rev-vdW-DF2 predicts that atomic N adsorbed on bare Co(0001) (coverage 1.19 per nm²) has a shortest N(adsorbate)-Co(surface) bond length of 1.76 Å.